- wurtzite AlN, point defect Au_Al, charge 0, spin 1, about C1 symmetry, nucleus: Al with 4 N at 1.88 to 1.90 Å, 3.12 Å from the atom with the most spin: PBEsol on HSE06 geometries quadrupole coupling eQVzz/h of ²⁷Al 3.15 MHz, net spin on the atom (in its Voronoi cell) 0.003 electrons
- theta-Al2O3, Va_O-Hf_Al, charge 0, spin 1/2, on the Al site with 6 O at a mean 1.93 Å and the O site with 3 Al at a mean 1.79 Å, about Cs symmetry, nucleus: Al with 6 O at 1.86 to 2.02 Å, 3.21 Å from the atom with the most spin, mean of 2 alike: PBEsol on HSE06 geometries quadrupole coupling eQVzz/h of ²⁷Al 3.26 MHz, net spin on the atom (in its Voronoi cell) 0.003 electrons